compound, symmetry, method, result
Cs3PrAc2Se6, C2/m, r2SCAN+rVV10, Vzz(Ac) 11.5 ×10²¹ V/m²; EFG asymmetry parameter η at the Ac site 0.02
K3Mn2Cl7, I4/mmm, r2SCAN+U+rVV10, Vzz(Mn) -1.02 ×10²¹ V/m²; EFG asymmetry parameter η at the Mn site 0.00; Mn quadrupolar coupling constant CQ (absolute value) 8.16 MHz; maximum manganese nuclear quadrupole resonance (NQR) frequency 2.45 MHz
FePd4, I4/m, r²SCAN, Vzz(Fe) 0.43 ×10²¹ V/m²; EFG asymmetry parameter η at the Fe site 0.00; Vzz(Pd) 2.55 ×10²¹ V/m²; EFG asymmetry parameter η at the Pd site 0.73; Pd quadrupolar coupling constant CQ (absolute value) 40.7 MHz; maximum palladium nuclear quadrupole resonance (NQR) frequency 11.3 MHz
Ca3YAs3, P213, r²SCAN, Vzz(Y) -0.86 ×10²¹ V/m²; EFG asymmetry parameter η at the Y site 0.00; Vzz(As) 5.95 ×10²¹ V/m²; EFG asymmetry parameter η at the As site 0.24; As quadrupolar coupling constant CQ (absolute value) 44.8 MHz; maximum arsenic nuclear quadrupole resonance (NQR) frequency 22.6 MHz